Simulation summary

Compound & System & Functional & Remark & Result \\
\hline
W-decorated Σ5 (310)[001] symmetric tilt GB in face-centred cubic Ir & substitutional at Ir site, 4.28 solute atoms/nm² & PBEsol + Landauer transport & the same calculation in r2SCAN missed its lab check on pure metals' clean boundaries; may not be converged & specific resistance added to the clean boundary's 0.175 fΩ m²; specific resistance 0.959 fΩ m²; mean electron reflection probability 66.3 %; Landauer conductance per area 0.6921 ×10¹⁵ S/m² \\
Al substituting for Ru at the Σ5 (310)[001] symmetric tilt grain boundary in CsCl-type RuAl & 1.18 solute atoms per nm² & r2SCAN + Landauer transport & this method missed its lab check on pure metals' clean boundaries; may not be converged & specific resistance added to the clean boundary's -0.12 fΩ m²; specific resistance 2.28 fΩ m²; mean electron reflection probability 74.8 %; Landauer conductance per area 0.3289 ×10¹⁵ S/m² \\
high-Σ asymmetric grain boundary in fcc Cu (Σ75, 52.2°, planes (3 $\bar{4}$ 0)/(2 $\bar{1}$1 10)) with interstitial F & number 45 of 62 candidate sites, most stable first, ranked by a machine-learned force field, solute areal density 1.04 nm⁻² & r2SCAN + Landauer transport & this method missed its lab check on pure metals' clean boundaries; the solute changed the boundary's structure & specific resistance added to the clean boundary's 0.118 fΩ m²; specific resistance 0.313 fΩ m²; mean electron reflection probability 26.8 %; Landauer conductance per area 0.8550 ×10¹⁵ S/m² \\
F at the symmetric Σ9 (114)[1$\bar{1}$0] tilt GB in Mo (bcc) & interstitial occupancy, solute areal density of 2.37×10¹⁴ cm⁻² & r2SCAN + Landauer transport & this method missed its lab check on pure metals' clean boundaries & specific resistance added to the clean boundary's 0.105 fΩ m²; specific resistance 0.996 fΩ m²; mean electron reflection probability 55.1 %; Landauer conductance per area 0.5526 ×10¹⁵ S/m² \\
O-decorated hcp Ru (10 $\bar{6}$ $\bar{4}$ 1)/(8 $\bar{6}$ $\bar{2}$ $\bar{9}$) 70° asymmetric GB & putative ground state, 7.94 solutes/nm² & PBEsol + Landauer transport & the same calculation in r2SCAN missed its lab check on pure metals' clean boundaries; the solute changed the boundary's structure & specific resistance added to the clean boundary's 0.164 fΩ m²; specific resistance 0.926 fΩ m²; mean electron reflection probability (incident from the (10 -6 -4 1) grain) 56.6 %; mean electron reflection probability (incident from the (8 -6 -2 -9) grain) 61.9 %; Landauer conductance per area 0.6397 ×10¹⁵ S/m² \\
N at the Σ9 (221)[1-10] symmetric tilt grain boundary in fcc Rh & interstitial, 4.62 solute atoms per nm² & LAK + Landauer transport & the same calculation in r2SCAN missed its lab check on pure metals' clean boundaries; may not be converged & specific resistance added to the clean boundary's 0.142 fΩ m²; specific resistance 0.539 fΩ m²; mean electron reflection probability 55.1 %; Landauer conductance per area 1.022 ×10¹⁵ S/m² \\
θ-CuAl$_{2}$ (101)[010] symmetric tilt grain boundary with Cu replacing Al & boundary loaded with 1.08 solute atoms per nm² & PBEsol + Landauer transport & the same calculation in r2SCAN missed its lab check on pure metals' clean boundaries; a lower structure of the clean boundary exists; may not be converged & specific resistance added to the clean boundary's -0.032 fΩ m²; specific resistance 0.606 fΩ m²; mean electron reflection probability 38.0 %; Landauer conductance per area 0.6272 ×10¹⁵ S/m² \\
Ru replacing Si at the (011) twin boundary of C54-type TiSi$_{2}$ & solute density 3.53 per nm², axis labels chosen so that a < b < c & PBEsol + Landauer transport & the same calculation in r2SCAN missed its lab check on pure metals' clean boundaries; may not be converged & specific resistance added to the clean boundary's 1.2 fΩ m²; specific resistance 1.98 fΩ m²; mean electron reflection probability 54.8 %; Landauer conductance per area 0.2762 ×10¹⁵ S/m² \\